formula, space group, system, method, remark, result
InAlPt, No. 129, -, SCAN, -, "near-Fermi-level density of states (DOS, window half-width ≈ 0.2 eV) 0.376 states/eV per atom"
AlCuCo2, No. 123, -, DFT-HSE06, doubtful: it relaxed to a cell whose proportions differ from the given one's by over 8%, "near-Fermi-level density of states (DOS, window half-width ≈ 0.2 eV) 0.245 states/eV per atom; spin polarization around the Fermi energy -0.48 %; maximum atom-resolved spin moment 1.870 μB"
Ru3V, No. 221, -, LDA (VWN), -, "near-Fermi-level density of states (DOS, window half-width ≈ 0.2 eV) 1.160 states/eV per atom; Fermi-surface average of v_F 4.476 10⁵ m/s"
Cu4Pd5, No. 139, -, AM05, -, "near-Fermi-level density of states (DOS, window half-width ≈ 0.2 eV) 0.808 states/eV per atom"
Ni2PtCo3, No. 10, "ε = +2.25% along [010], all other strain components zero", DFT-PBEsol, -, "near-Fermi-level density of states (DOS, window half-width ≈ 0.2 eV) 1.195 states/eV per atom; spin polarization around the Fermi energy -70.79 %; maximum atom-resolved spin moment 1.786 μB; energy difference ΔE with respect to the unstrained lattice 7.722 meV per atom; σ_uniaxial (tensile > 0) 9.167 GPa"
SnGaIrCa, No. 36, at p = 0.5 GPa, DFT-HSE06, -, "near-Fermi-level density of states (DOS, window half-width ≈ 0.2 eV) 0.368 states/eV per atom"
AlPd7, No. 139, -, DFT (LDA), -, "near-Fermi-level density of states (DOS, window half-width ≈ 0.2 eV) 1.149 states/eV per atom"
Ir3B2, No. 74, -, DFT-PBEsol, -, "near-Fermi-level density of states (DOS, window half-width ≈ 0.2 eV) 0.353 states/eV per atom"